{"compound": "GaTe", "system": "free-standing 2D crystal", "method": "HSE06@PBE", "ionization energy [eV]": 5.6}